Calculated properties

At the SCAN level, BiFe2AlO6 (R3) (-2.4% biaxial strain in the (0001) plane, other dimensions held) shows a directionally averaged hole effective mass (harmonic mean) of 1.424 m_0 and a largest local magnetic moment (spin contribution) of 3.960 Bohr magnetons.
According to PBEsol+D3(BJ), Ga5AlP6 (C222) (biaxial ε∥ = -2.4%, (001) plane) has a directionally averaged hole effective mass (harmonic mean) of 0.238 m_0, a strain energy of 10.58 meV per atom and an avg. in-plane stress (+ = tension) of -3.559 GPa.
According to PBE, MgZn2O3 (Cm) (-2% strain applied along the [010] axis) has a directionally averaged hole effective mass (harmonic mean) of 0.681 m_0, a strain energy of 1.992 meV per atom and a uniaxial stress σ (positive in tension) of -2.506 GPa.
According to vdW-DF, AgCuHgI4 (P222) has a directionally averaged hole effective mass (harmonic mean) of 0.641 m_0.